Computed values

Q: What does r²SCAN give for CdZn2Se3 (space group Cc)?
A: The lattice thermal conductivity along the most conductive direction at 300 K (BTE, r2SCAN) is 6.58 W/m·K.

Q: What does r2SCAN+rVV10 give for SrZnSnSe4 (space group Fdd2)?
A: The magnetization M is 0.00 μ_B/atom.

Task: estimate the r2SCAN+rVV10 result for Cd5Se4S (space group P3m1).
Answer: density ρ 5.45 g/cm³, decomposition energy ΔEd (compound minus competing phases) 5 meV/atom and E_coh per atom 2.79 eV per atom

Q: What does r2SCAN+U give for the lithium chromium pyrophosphate (021) surface (space group C2) (remark: may be polar)?
A: The surface energy σ is 1.22 J/m^2.

Q: What does GGA-PBEsol give for the (211) surface of Sc2AgSi2 (space group P4/mbm)?
A: The electron work function is 4.00 eV.

Q: What does r²SCAN give for BaAs8 (space group P-1)?
A: The magnetization M is 0.00 μ_B/atom.

Task: estimate the r²SCAN result for YCo2Ga3 (space group Cmcm).
Answer: magnetization M 0.00 μ_B/atom

Q: What does Boltzmann equation in the hybrid HSE06 give for MnAs2O6 (space group P-31m) (remark: without scattering by spins)?
A: The ratio of maximum to minimum directional lattice thermal conductivity at 300 K from the Boltzmann transport equation with HSE06 is 2.92, the lattice thermal conductivity along the least conductive direction at 300 K (BTE, HSE06) is 6.13 W/m·K and the HSE06 lattice thermal conductivity κ_lat at 300 K, averaged over x, y and z is 13.99 W/m·K.

Q: What does r²SCAN give for α-iron tetraphosphide (space group P2_1/c)?
A: The formation enthalpy is -0.34 eV per atom.

Task: estimate the r²SCAN result for TaNiOs (space group P21/m).
Answer: density ρ 16.61 g/cm³, decomposition energy ΔEd (compound minus competing phases) 190 meV/atom, E_coh per atom 7.10 eV per atom and DOS at the Fermi level 0.85 per eV per atom

Q: What does r2SCAN+rVV10 give for the CaPtIn2 (112) surface (space group Cmcm)?
A: The surface energy σ is 1.09 J/m^2.

Task: estimate the r2SCAN+rVV10 result for Ba4Hf3O10 (space group I4/mmm).
Answer: density ρ 7.94 g/cm³, decomposition energy ΔEd (compound minus competing phases) 0 meV/atom and E_coh per atom 7.01 eV per atom